First-principles data

TASK gives interstitial O near the interface of amorphous Al2O3 on amorphous SiO2 (2.0 Å into the amorphous Al2O3 from interface 1, bonded to 1 Al + 1 O at charge +1, bonded to 3 Al at charge -2) (remark: one site in one model; a metastable level in HSE06; the glass itself may hold the carrier; includes a wider rearrangement of the stack; not converged with the cell's size; its depth differs with its charge; the same calculation in HSE06 missed its lab check) a Fermi level above the amorphous Al2O3 VBM at which charge states 0 and -1 have equal formation energy of 0.43 eV and a Fermi level above the amorphous Al2O3 VBM at which charge states -1 and -2 have equal formation energy of 0.73 eV.